Computed values

[PBEsol on rescaled r2SCAN geometries (VASP)] Al in Fm-3m, #225, lithium on an aluminum site at a coherent twin boundary (CTB) on (111), with respect to the same site in the bulk (remark: not checked against measurements): site energy at 0.0 Å from the fault center (hexagonal stacking) = 0.040 eV, segregation energy in a cubic-stacked layer 2.3 Å from the fault centre = -0.022 eV
[PBEsol on rescaled r2SCAN geometries (VASP)] Si in Fd-3m, #227, Si-site Al at the (111) ESF, defect charge 0, associated carrier present (high-doping regime), vs. its site in the bulk (remark: not checked against measurements): segregation energy in a cubic-stacked layer 1.2 Å from the fault centre = -0.081 eV, site energy at 2.0 Å from the fault center (hexagonal stacking) = -0.080 eV
[HSE06 on r2SCAN geometries (VASP)] SiC in P6_3mc, #186, P_C substitutional defect at a (0001) double Shockley SF (DSSF) with (6,2) stacking, polytype: 4H, Zhdanov order: toward the Si face, charge: +1, reference: same defect at the bulk cubic site on the polar fault's lower-energy side (remark: not checked against measurements; uncertain by about 0.01 eV from the potential step across the fault): site energy at 0.9 Å from the fault center toward the cation face (cubic stacking) = 0.172 eV, site energy at 1.6 Å from the fault center toward the anion face (cubic stacking) = 0.104 eV, site energy at 4.1 Å from the fault center toward the anion face (cubic stacking) = 0.006 eV
[HSE06 on r2SCAN geometries (VASP)] GaAs in F-43m, #216, Si substituting for Ga at the (110) antiphase boundary, laterally shifted from the ideal geometry, q = +1, referenced to the corresponding bulk site (remark: not checked against measurements; the reference site may not be converged): relative energy of the site adjacent to 1 Ga and 3 As atoms at a distance of 0.9 Å from the middle of the fault = -0.215 eV, site energy at 3.0 Å from the fault center with 4 As neighbors = 0.074 eV